Simulation summary

Compound  Functional  Remark  ΔE_r (each adsorbed species calculated separately) [eV]
loss of the CH3NC(CH3)NCH2 ligand from Ru(CH3NC(CH3)NCH2)* to the Ru(10-15) surface, leaving Ru*  optB88-vdW//rev-vdW-DF2  this method puts whole depositions too far uphill  -0.03
elementary step SiH2I2* + * → SiHI2* + H* on Mo(111)  RPBE//rev-vdW-DF2  not checked against measurements  -2.24